First-principles data

With HSE06, we obtain for Mg replacing Al in Al₇GaN₈ (space group Cm, #8) (an ordered alloy, on the 2a site with 4 N neighbours at a mean 1.90 Å) (remark: a further charge may be stable; not checked against measurements) a most positive thermodynamically stable charge state of 0.00 e and a lowest stable charge state of -1 e. With scalar-relativistic r²SCAN, we obtain for a free pair of neutral arsenic and molybdenum atoms (lowest electronic state found) an energy of the second-lowest electron configuration found relative to the lowest at r = 1.4 Å of 0.55 eV. Calculations on the band of the Mo-O stretch of OH bonded to Mo (one mode per cell) at the reacting site after the step O-MoCl4* + H2O + H2O → O-MoCl3(OH)* + HCl + H2O (earlier: MoCl5 binds at O-H and loses Cl as HCl) on α-cristobalite SiO2(101) with 4.9 single silanols per nm² (1.6 nm² cell) with rev-vdW-DF2 (remark: the product may have lower forms) yield a mean bond length ⟨r⟩ of the stretching bonds of 1.879 Å. With ωB97M-V/SMD//B3LYP-D4 with 12 explicit outer waters, we obtain for the aqueous equilibrium [Sn(H2O)5]²⁺ + HPO4²⁻ ⇌ [Sn(HPO4)(H2O)3] + 2 H2O (ligand, in any protonation state: phosphate) (remark: this method missed its lab check; the method's mean absolute error on like measurements is 1.8 log units) a log10 of the complex formation constant at 25 °C of 4.0 and a Δ_rG⦵(25 °C) of -22.7 kJ/mol. Calculations on La-substituted wurtzite AlN (33.3% cation-site substitution) ((0001) film at -1% biaxial strain, one quasi-random Al32La16N48 cell, single domain) with PBEsol (remark: not checked against measurements) yield a stiffness matrix element C11 of 196 GPa, a stiffness matrix element C12 of 114 GPa, a stiffness matrix element C13 of 101 GPa, a stiffness matrix element C33 of 233 GPa and a stiffness matrix element C44 of 38 GPa. With transition-state theory on rev-vdW-DF2//r²SCAN+rVV10, we obtain for the reaction [C6H6N]* + Hf(NMe2)4 → NMe2* + [C6H6N]Hf(NMe2)3 (Hf(NMe2)4 = tetrakis(dimethylamido)hafnium) at a full inhibitor layer of aniline (bound by aniline + OH* → C6H6N* + H2O; 4.2 per nm²), less one molecule per cell, on Cu₂O(100) slab with 5.6 bridge-bonded OH per nm² (native Cu oxide model) (1.43 nm² cell, gas at 10 Pa) (remark: not checked against measurements; a higher saddle may lie on the way; an unconfirmed saddle; in the adsorbed product the ligand only bridges to the surface; the separated products may be too high; with estimated vibrations) a base-10 logarithm of the per-site net rate in s⁻¹ at 150 °C, assuming no competing reactions of -29.4, a base-10 logarithm of the per-site net rate in s⁻¹ at 250 °C, assuming no competing reactions of -25.1 and a base-10 logarithm of the per-site net rate in s⁻¹ at 350 °C, assuming no competing reactions of -22.1. With ωB97X-D3(BJ), we obtain for the gas-phase reaction Si(OCH3)3(CH2CH2CH3) + Si(OH)(CH3)(OSiH3)2 → Si(CH3)(OSiH3)2(OSi(OCH3)2(CH2CH2CH3)) + CH3OH (second reactant: a molecular model of a silanol beside a methyl; surface modeled: a low-k organosilicate) a r(Si–O) of the reacting bond in the first reactant of 1.64 Å, a Mayer's bond order for the reacting silicon-oxygen bond in the first-listed reactant of 1.21, a Hirshfeld atomic charge on silicon in reactant 1 of 0.51 e, an internuclear distance of the reacting H–O bond in the second reactant of 0.96 Å and a Mayer bond order of the reacting H-O bond in the second reactant of 0.93. Calculations on a Ga atom (bonded to 4 O; 3.46 Å from the defect) at interstitial H (charge -1; as H on metal; nearest metals Zn at 1.7 Å, In at 1.8 Å, Zn at 2.9 Å, In at 3.2 Å and Ga at 3.3 Å) in low-density a-InGaZnO₄ (ρ = 4.75 g/cm³) with r2SCAN (remark: not checked against measurements; a learned potential made the glass; usually not the lowest form at this charge; without the cell's charged background, about 0.2 eV higher per unit of positive charge; with the core hole its sign may differ) yield an initial-state Ga 1s binding energy relative to the average for gallium in the defect-free film of 0.06 eV and an initial-state ΔBE(Ga 1s) vs. the same atom without the defect of -0.17 eV. With RPBE on rescaled r²SCAN geometries, we obtain for F at an interstitial site in Ni₃Si (space group Pm3̄m, #221) (under 1 bar of F2, if no compound forms) (remark: not checked against measurements) a common logarithm of the equilibrium F-to-host atom ratio in solid solution at 100 °C of -30.5, a common logarithm of the equilibrium F-to-host atom ratio in solid solution at 400 °C of -18.8 and a common logarithm of the equilibrium F-to-host atom ratio in solid solution at 800 °C of -13.3. With DD-PBE0 on HSE06 geometries, we obtain for an O–C defect pair (Oᵢ–C_N) in beta-N₄Si₃ (space group P6₃/m, #176) (charge 0, spin 1/2, on the N site with 3 Si at a mean 1.74 Å, about Cs symmetry, nucleus: O with 1 C at 1.37 Å, part of the defect and with the most spin) an isotropic ¹⁷O hyperfine constant A_iso of -42.2 MHz, a ¹⁷O anisotropic hfi parameter (A∥ − a)/2 of -109 MHz, an oxygen-17 quadrupole coupling constant (QCC) of 13.1 MHz and a net spin within the atom's Voronoi cell of 0.673 electrons. Calculations on an O atom (neighbours Ga at 1.91 Å (which has 4 O), Ga at 1.95 Å (4 O), Zn at 2.01 Å (4 O), In at 2.29 Å (5 O); 2.62 Å from the defect) at an O vacancy (charge 0; the missing O was bonded to 2 In, 1 Ga and 1 Zn; nearest metals In at 1.4 Å, Ga at 1.6 Å, In at 2.5 Å, Zn at 2.6 Å and Ga at 3.7 Å) in In-Ga-Zn oxide (amorphous, 1:3:2 metal atomic ratio) (1 eV broadening, energy scale calibrated to ZnO's measured peak) with r²SCAN with a full core hole (remark: not checked against measurements; a learned potential made the glass) yield an O K-edge absorption intensity at the top of peak 1 of 2 (as a cross section) of 1.05 Mb and a maximum cross-section σ_max of O K-edge absorption peak 2 of 2 of 1.33 Mb. Calculations on oxygen vacancy in amorphous In–Ga–Zn–O (In:Ga:Zn = 1:3:6) (154-atom sample no. 5, Fermi level at the conduction band minimum, against ½O2) with HSE06 (relaxed in HSE06) (remark: a learned potential made the glass; not checked against measurements) yield a site-minimum formation energy, charge +2 of 2.60 eV and a site-minimum formation energy, charge 0 of 2.50 eV. With r²SCAN+rVV10, we obtain for the reaction [C4H8O]H* + HfCl4 → [C4H8O]HfCl3* + HCl at a full inhibitor layer of butanal (bound by butanal + H* → C4H9O*; 3.0 per nm²), less one molecule per cell, on hydroxylated m-ZrO₂(1̄11) with 4.5 × 10¹⁴ bridging OH/cm² (1.33 nm² cell) (remark: not checked against measurements) a net reaction energy with reactants and products at infinite separation of -0.59 eV. Calculations on decomposition of adsorbed Co(CH₂CHCH₂)(CO)₂ to adsorbed Co(CO)₂ and adsorbed CH₂CHCH₂ on the Co(0001) surface with harmonic transition-state theory on optB88-vdW//rev-vdW-DF2 (remark: the same calculation in rev-vdW-DF2 missed its lab check on barriers) yield a log10(k_f/s⁻¹) at 200 °C of 8.0, a log10(k_f/s⁻¹) at 300 °C of 8.8, a log10(k_f/s⁻¹) at 400 °C of 9.4 and a base-10 logarithm of the per-site reverse rate constant in s⁻¹ at 300 °C and unit coverages of 7.9. Calculations on a bilayer of H-WSTe (S-W-Te from the bottom) on MoSe2 in AbA AcA stacking (sites lettered from the bottom, anions in capitals, strained to a common lattice) with optB86b-vdW (remark: not checked against measurements) yield an electrostatic potential jump from the vacuum below to the vacuum above of 1377.3 mV. Calculations on a surface O atom (bonded to H and 3 La; donating an H bond to O; 0.4 Å above the adsorbate-free surface's top heavy atom) beside reacted MeOH (split into CH3O (on La) and H (on La and O)) on bare hexagonal La₂O₃(0001) surface (coverage 0.83 per nm²) with r²SCAN+rVV10 (remark: other products may be lower) yield a d(O–H) of 0.98 Å, a minimum bond distance r_min(O–La) of 2.36 Å, a largest bonded O–La distance of 2.63 Å and a length of the hydrogen bond donated to oxygen, measured between H and the acceptor of 1.76 Å. With optB88-vdW//rev-vdW-DF2, we obtain for CHCH(O)CHC* dissociation to CCHCH(C)O* + H* at the (0001) surface of ruthenium (remark: the same calculation in rev-vdW-DF2 missed its lab check) an E_a from the adsorbed reactant of 0.41 eV. With detailed balance with unit sticking on rev-vdW-DF2, we obtain for atomic Cl adsorbate/HfN(100) (mixed Hf/N termination) (remark: this method missed its lab check on binding energies; the program warned about an electronic state) a log10(k_des/s⁻¹) at 200 °C of -36.3, a log10(k_des/s⁻¹) at 300 °C of -27.5 and a log10(k_des/s⁻¹) at 400 °C of -21.4. Calculations on a substitutional Al dopant in cubic diamond (C) (charge -1, no free-carrier scattering) with r²SCAN + T-matrix and Boltzmann transport (remark: this method missed its lab check on dopants that give free carriers) yield a lattice thermal conductivity κ_L (300 K, 1e17 defects/cm³) of 2330 W/(m·K), a κ_lat(300 K) at a defect concentration of 1×10¹⁸ cm⁻³ of 2200 W/(m·K), a κ_L at room temperature with 1 × 10¹⁹ defects/cm³ of 1620 W/(m·K), a lattice thermal conductivity at room temperature for a defect concentration of 1 × 10²⁰ cm⁻³ of 775 W/(m·K) and a phonon heat conductivity for 1 × 10²¹ defects per cubic centimeter at room temperature of 308 W/(m·K). Calculations on the gas-phase reaction Ti(SiH3)4 → Ti(SiH3)3 + SiH3 with a collision-limit estimate on CCSD(T)//PBE0-D3(BJ) (remark: not checked against measurements; a species has a lower, rearranged form) yield an upper limit of log10 k∞ (k∞ in s⁻¹) at 200 °C of -1.0, an upper limit of log10 k∞ (k∞ in s⁻¹) at 300 °C of 2.4 and an upper limit of log10 k∞ (k∞ in s⁻¹) at 400 °C of 4.8. With CCSD(T)//ωB97X-D3(BJ), we obtain for the gas-phase dissociative ionization e⁻ + GeMeI → GeI⁺ + CH3 + 2 e⁻ (remark: not checked against measurements) a reaction threshold energy from thermochemistry at 0 K of 9.79 eV. Calculations on antisite Al on the Hf sublattice in Al₃Hf (space group I4/mmm, #139) (D022 structure) with LAK + defect scattering theory (remark: not checked against measurements) yield a direction-averaged residual resistivity per atomic percent in the dilute limit of 25.8 μΩ cm per at.%. With r2SCAN, we obtain for C at an interstitial site in monoclinic HfO₂ (space group P2₁/c, #14) (charge +2, C1 symmetry) an average C–O bond length over 2 bonds to the defect C of 1.321 Å and a total magnetic moment (spin contribution) of 0 μB. With transition-state theory on r²SCAN+rVV10, we obtain for the reaction HfCp2Cl2 → Hf(C5H5)2Cl* + Cl* (HfCp2Cl2 = dichlorobis(cyclopentadienyl)hafnium) at a full inhibitor layer of acetic acid (bound by AcOH → C2H3O2* + ½ H2; 7.4 per nm²), less one molecule per cell, on clean tungsten (110) surface (1.48 nm² cell, gas at 10 Pa) (remark: not checked against measurements; a product has no bond to the surface, and might desorb; from a constrained structure, not a true saddle; the inhibitors move aside, over an unknown barrier; the product can fall back, so it assumes a further step that takes 1 s; with estimated vibrations) a base-10 logarithm of the per-site net rate in s⁻¹ at 150 °C, assuming no competing reactions of -18.8, a base-10 logarithm of the per-site net rate in s⁻¹ at 250 °C, assuming no competing reactions of -17.9 and a base-10 logarithm of the per-site net rate in s⁻¹ at 350 °C, assuming no competing reactions of -17.4. Calculations on the gas-phase oxidative addition PtCl2(CO)2 + HI → PtHCl2I(CO)2 with PW6B95-D3(BJ)//ωB97X-D3(BJ) (remark: the same calculation in ωB97M-V missed its lab check on transition metals' reaction enthalpies) yield a reaction enthalpy ΔH_r (298 K) of 79.7 kJ/mol. With r²SCAN molecular dynamics, we obtain for one impact of a neutral 25 eV Ar atom on clean (111) surface of copper (incident along the normal, on a line that passes 1.39 Å from Cu at the top and 1.43 Å from Cu at the top, slab at 0 K, depths below the host's highest atom, negative above it) (remark: one trajectory, not a mean) a potential energy change ΔV at 1.2 fs along the trajectory of -0.03 eV, a potential energy change ΔV at 7.1 fs along the trajectory of 0.01 eV, a potential energy change ΔV at 13 fs along the trajectory of 0.37 eV, a potential energy change ΔV at 19.1 fs along the trajectory of 1.90 eV, a potential energy change ΔV at 25.5 fs along the trajectory of 7.25 eV and a potential energy change ΔV at 30.1 fs along the trajectory of 13.23 eV. With transition-state theory on optB88-vdW//r²SCAN+rVV10, we obtain for the reaction MoO2Cl2 → MoO2Cl* + Cl* at a full inhibitor layer of 2,2,6,6-tetramethyl-3,5-heptanedione (enol) (bound by Hthd → C11H19O2* + ½ H2; 1.3 per nm²), less one molecule per cell, on clean molybdenum (110) surface (1.54 nm² cell, gas at 10 Pa) (remark: not checked against measurements; an upper limit; with estimated vibrations) a log10 of the reaction probability at 400 °C of 0.0. With ωB97M-V//ωB97X-D3(BJ), we obtain for gaseous AlH3 (name: aluminium trihydride) a cation relaxation energy (E_relaxed − E_neutral geometry) of -0.88 eV and a negative-ion energy change on relaxing from the neutral's geometry of -0.10 eV. Calculations on aqueous-phase [Ga(OH)₂(H₂O)₄]+ (octahedral, singlet) with ωB97M-V/SMD//B3LYP-D4 with 12 explicit outer waters yield a mean IAO-derived total charge carried by the outer-shell waters of 0.27 e. With r²SCAN+rVV10//rev-vdW-DF2, we obtain for SiHCl* → SiH* + Cl* on the Si-terminated tetragonal MoSi₂(112) surface (remark: the same calculation in rev-vdW-DF2 missed its lab check) an E_a from the adsorbed reactant of 0.34 eV. Calculations on β-ZrSi (space group Cmcm) (averaged over orientations, single crystal with fully diffuse surfaces) with PBEsol + a Boltzmann size-effect model (remark: not checked against measurements; its bulk resistivity comes from a calculation that missed its lab check) yield a ρ(295 K) of a square wire, w = h = 5 nm of 58.0 μΩ·cm, a ρ(295 K) of a square wire, w = h = 10 nm of 35.0 μΩ·cm, a ρ(295 K) of a square wire, w = h = 20 nm of 23.2 μΩ·cm and a ρ(295 K) of a square wire, w = h = 50 nm of 16.1 μΩ·cm. With PBEsol (partly with r²SCAN force constants) + T-matrix and Boltzmann transport, we obtain for a substitutional Zr dopant in Si (neutral, Zr relaxed off the site) (remark: the same calculation in r2SCAN missed its lab check; rough, as it's largely extrapolated to long waves; from a small supercell, whose images affect the defect strongly) a phonon heat conductivity for 1 × 10²¹ defects per cubic centimeter at room temperature of 18.6 W/(m·K).